Calculated properties

Q: What does DFT-r2SCAN give for Zr2Pt2Ag (P4/mbm)?
A: The elastic constant (C11) is 212 GPa, the elastic constant (C12) is 131 GPa, the elastic constant (C13) is 132 GPa, the elastic constant (C33) is 208 GPa, the elastic constant (C44) is 58.6 GPa and the elastic constant (C66) is 68.7 GPa.